Calculated properties

1. WCl5 adsorbed on aminated monoclinic HfO2(001), with 3.8 bridging NH2 and 3.8 bridging OH per nm², coverage 0.95 per nm², intact: r2SCAN+rVV10 (remark: partly dissociated, with a bond stretched by over 18%; the surface is metastable, as it has a lower form) shortest Cl_ads–Hf_surf bond distance 2.65 angstrom, shortest W_ads–N_surf bond distance 2.27 angstrom, shortest W_ads–O_surf bond distance 1.95 angstrom, smallest H-acceptor separation among surface-donated O-H···Cl hydrogen bonds 2.35 angstrom, largest-magnitude change in W-Cl bond length on adsorption (signed) 0.430 angstrom